Within WC, Lu substituting for Sn in ilmenite CdSnO3 (R-3) (1 in 8) is found to have a net spin moment of the cell of 0.990 μB and a largest spin moment on one atom of 0.094 μB.

Within DFT-LDA, P substituting for C (site 2 of 2) in AgC2O2 (P21/c) (6.25% P) is found to have a net spin moment of the cell of 1 μB and a largest spin moment on one atom of 0.339 μB.

Within GGA-PBEsol, a substitutional tantalum impurity at the zirconium site (site 2 of 3) in trigonal Al₂W₃Zr₃C₄ (P3m1, trigonal) (1 in 12) is found to have a density of states within about 0.4 eV of the Fermi level of 0.412 states/eV per atom.

Within GGA-PBEsol, the (001) orthorhombic FeYO₃ surface (5.1 Å film) is found to have a mean distance to the nearest neighbour of 1.933 Å, a distance between the film's outermost nuclei of 4.284 Å and a shortest distance between two atoms of 1.806 Å.

Within HSE, a substitutional zirconium impurity at the molybdenum site in tetragonal MoTaN (P4/nmm, tetragonal) (1 in 8) is found to have a density of states within about 0.4 eV of the Fermi level of 0.231 states/eV per atom.

Within GGA-PBEsol, tetragonal RhZrMg₂ (P4mm, tetragonal) is found to have a density of states within about 0.4 eV of the Fermi level of 0.702 states/eV per atom.

Within r2SCAN+SOC, a neutral vacant tungsten site (site 3 of 3) in hexagonal W₅VN₆ (P6̄m2, hexagonal) (48-atom cell) is found to have a density of states within about 0.4 eV of the Fermi level of 0.390 states/eV per atom.

Within GGA-PBEsol, a substitutional indium impurity at the magnesium site in tetragonal ZnAu₃Sc₂Mg₂ (P4̄m2, tetragonal) (1 in 8) is found to have a substitution energy of 0.17 eV.

Within TM, the (112̄0) rhombohedral HgK₂Cs₂Sb₂ surface (R3̄m, rhombohedral) (12.2 Å film) is found to have an ionization potential of 2.76 eV.

orthorhombic ordered TaW₁.₅Mo₁.₅ (Pmm2, orthorhombic) was studied in WC, where its density of states within about 0.4 eV of the Fermi level equals 0.474 states/eV per atom.

Within HSE, the (110) tetragonal ZrSc₄ surface (I4/m, tetragonal) (10.1 Å film) is found to have a density of states within about 0.2 eV of the Fermi level of 0.953 states/eV per atom.

tetragonal RuMnLuSi₂ (I4̄m2, tetragonal) was studied in GGA-PBEsol, where its net magnetic moment equals 0.52 μB per atom.

the (0001) rhombohedral Al₄Rh₃ surface (R3̄m, rhombohedral) (13.4 Å film) was studied in MACE-MPA-0 (machine-learned potential), where its surface energy equals 1.40 J/m².

Within r2SCAN+SOC, a neutral vacant sulfur site in rhombohedral YLaSeS (R3m, rhombohedral) (28-atom cell) is found to have a density of states within about 0.4 eV of the Fermi level of 0.505 states/eV per atom.

Within r²SCAN, the (101̄1) rhombohedral Ni₆W₇ surface (R3̄m, rhombohedral) (8.1 Å film) is found to have a density of states within about 0.2 eV of the Fermi level of 0.952 states/eV per atom.

the (100) tetragonal AlGaSrS₄ surface (P4/nbm, tetragonal) (11.0 Å film) was studied in HSE, where its electron affinity equals 3.17 eV.